DFT results

tetragonal AuBSe$_{2}$ (space group #122) by SOGGA11 -> mean electron mass 0.12 electron masses
monoclinic NiC$_{2}$N$_{2}$Se$_{2}$ (space group #12) by rVV10 (remark: doubtful: the gap is so narrow that the bands may be inverted) -> mean electron mass 1.00 electron masses
rhombohedral Au$_{3}$NbSe$_{3}$Te (space group #160) by WC -> mean electron mass 0.24 electron masses
MgCd2ZnTe4 (space group R3m) by DFT (LDA) -> mean electron mass 0.09 electron masses
tetragonal K$_{5}$BrI$_{4}$ (space group #139) by mBEEF -> mean electron mass 0.41 electron masses
trigonal CdPbTeO$_{6}$ (space group #149) by DFT (LDA) -> mean electron mass 0.20 electron masses
CsKS (space group P4/nmm) by DFT (PBEsol) -> mean electron mass 0.30 electron masses
cubic HfRuAl$_{2}$ (space group #216) by GLLB-SC (remark: doubtful) -> mean electron mass 0.34 electron masses
tetragonal Ag$_{2}$InGaTe$_{4}$ (space group #121) by hybrid DFT (HSE06) -> mean electron mass 0.07 electron masses
monoclinic CsNaZnO$_{2}$ (space group #15) by DFT (r2SCAN) -> mean electron mass 0.34 electron masses
tetragonal Cu$_{2}$CaSiS$_{4}$ (space group #121) by DFT (PBEsol) (remark: doubtful) -> mean electron mass 0.84 electron masses
trigonal RbPdO$_{6}$Br (space group #149) by DFT (r2SCAN) -> mean electron mass 1.92 electron masses
tetragonal CsK$_{3}$Te$_{2}$ (space group #115) by DFT (LDA) -> mean electron mass 0.29 electron masses
monoclinic Rb$_{2}$K$_{3}$NaF$_{6}$ (space group #5) by r²SCAN+D3(BJ) -> mean electron mass 0.55 electron masses
monoclinic BaCa$_{3}$ZnTe$_{5}$ (space group #8) by DFT (PBEsol) -> mean electron mass 0.88 electron masses
trigonal Be$_{4}$CdZn$_{3}$Te$_{8}$ (space group #156) by HLE16 -> mean electron mass 0.26 electron masses